We ran GGA-PBEsol on Sn8AuPd (space group C222) and found that its elastic Debye temperature is 181.8 K.
We ran DFT-LDA on Al2NP (space group P-4m2) and found that its elastic Debye temperature is 663.9 K.
We ran SevenNet-l3i5 (machine-learned potential) on Al2In2PSb3 (space group Pmm2) and found that its elastic Debye temperature is 221.3 K.
We ran GGA-PBE on Al2AsP (space group R-3m) and found that its elastic Debye temperature is 454.0 K.
We ran MACE-MPA-0 (machine-learned potential) on Ga3P2As (space group Imm2) and found that its elastic Debye temperature is 368.4 K.
When CuTa2 (space group P4/mmm) is calculated with PW91, the elastic Debye temperature is 253.5 K.
When W3Mo5N8 (space group C2/m) is calculated with GGA-PBEsol, the elastic Debye temperature is 697.9 K.
We ran GGA-PBE on Sn2SrPbO6 (space group Pmm2) and found that its elastic Debye temperature is 423.1 K.